Calculated properties

At the HSE level, V4GaC2As (P-6m2) shows a calculated electronic band gap of 0.0 eV. According to PET-MAD-S 1.6 (machine-learned potential), lanthanum orthotantalate (Cmc21) (-3.6% biaxial strain in the (010) plane, other dimensions held) has a ΔE vs. the undeformed cell of 53.85 meV per atom and a mean biaxial stress (tension positive) of -19.23 GPa. According to PBE0, wurtzite beryllium monoxide has a calculated electronic band gap of 10.3 eV. As measured, it has a band gap of 10.6 eV. At the r2SCAN+D3(BJ)+SOC level, Ta6WPt (I4/mmm) shows a V/N of 17 Å³/atom. According to LDA, CsVSe3 (C2221) has a ΔEf of -1.0 eV per atom. According to HSE, Ga2AlP3 (I-4m2) (+0.75% biaxial strain in the (001) plane) has a calculated electronic band gap of 2.2 eV. According to LDA, Sb2S2Se (R-3m) (-1.5% biaxial strain in the (0001) plane) (remark: doubtful: it relaxed to a cell whose proportions differ from the given one's by over 8%) has a V/N of 24 Å³/atom. At the MACE-MPA-0 (machine-learned potential) level, Ba2SeH2 (I4/mmm) shows an incompressibility of 37 GPa. According to GGA-PBEsol, Hf2ZrGa3 (Cmmm) (+1.5% biaxial strain in the (001) plane) has a lowest zone-center optical phonon frequency (negative if imaginary) of 102.7 cm^-1. According to r2SCANh, Hg2Zn3Se4Te (R3m) (at 4 GPa) has a calculated minimum direct energy gap of 0.774 eV. According to GGA-PBEsol, Nb4GeSiN2 (P-6m2) (remark: without LO-TO splitting) has a maximum zone-center phonon frequency (no LO-TO splitting) of 538 cm^-1. According to HSE, WNbCu3Al3 (P4mm) has an electronic DOS in a window of about ±0.2 eV centered on the Fermi energy of 0.452 states/eV per atom. At the GGA-PBEsol level, SrCu2Al9 (P6/mmm) shows a V/N of 18 Å³/atom. According to SCAN+rVV10, CsK3AuCl3 (Pm-3m) (+3% biaxial strain in the (111) plane) has a calculated electronic band gap of 4.3 eV. According to HSE12s+SOC, MgZnSn2As4 (I-4) has a V/N of 27 Å³/atom. At the HSE level, Hg5Se4Te (R3m) shows a V/N of 31 Å³/atom. According to B1WC, MgCdGe2P3As (P1) (+1.5% uniaxial strain along [010]) has a calculated minimum direct energy gap of 1.840 eV. According to PET-OMat-S (machine-learned potential), HfMnCoGe (F-43m) has a ΔEf of -0.3 eV per atom. At the r²SCAN level, Mo2O3 (R-3c) (+1.5% uniaxial strain along [11-20], other dimensions held) (remark: without LO-TO splitting) shows a maximum zone-center phonon frequency (no LO-TO splitting) of 703 cm^-1. According to r2SCAN+D3(BJ), Mg2Cd3SSe4 (R3m) has a calculated minimum direct energy gap of 1.601 eV. According to rev-vdW-DF2, nickel monosilicide (Pmmn) (+3.38% shear strain between [001] and [010]) has an electronic DOS in a window of about ±0.2 eV centered on the Fermi energy of 0.292 states/eV per atom, a mean Fermi velocity ⟨vF⟩ of 5.742 10⁵ m/s, a ΔE vs. the undeformed cell of 4.820 meV per atom and a τ of 3.903 GPa. According to MACE-MPA-0 (machine-learned potential), W3Al5 (Pmmm) has a ΔEf of 0.0 eV per atom. According to mBEEF, BaPt2Cu4 (I4/mmm) has a ΔEf of -0.2 eV per atom. According to GGA-PBEsol, Au2In (Cmc21) has an electronic DOS in a window of about ±0.2 eV centered on the Fermi energy of 0.255 states/eV per atom, a ħω_p (directional average) of 6.734 eV and an orientation-averaged ρλ product of 12.77 10⁻¹⁶ Ω m². At the rVV10 level, HfTiSe2Te2 (P3m1) (-1% biaxial strain in the (0001) plane) (remark: without LO-TO splitting) shows a maximum zone-center phonon frequency (no LO-TO splitting) of 270 cm^-1. At the PET-MAD-S 1.6 (machine-learned potential) level, In5Ga2P3Bi4 (R3m) (remark: without LO-TO splitting) shows a maximum zone-center phonon frequency (no LO-TO splitting) of 311 cm^-1. At the r²SCAN level, ZrTaNb2 (Fm-3m) shows a V/N of 19 Å³/atom. At the HSE level, PtCu2 (C2/m) shows a ΔEf of -0.2 eV per atom. According to GGA-PBEsol, KB3S5 (P1) (remark: without LO-TO splitting) has a maximum zone-center phonon frequency (no LO-TO splitting) of 960 cm^-1. According to PET-OMAD-S (machine-learned potential), SiGe (Cm) (at 3 GPa) has a lowest zone-center optical phonon frequency (negative if imaginary) of 80.79 cm^-1. According to optB86b-vdW, beta-elemental tin (I41/amd) has a lowest zone-center optical phonon frequency (negative if imaginary) of 43.09 cm^-1. According to GGA-PBEsol, PtCuAl2 (Cmme) has a V/N of 14 Å³/atom.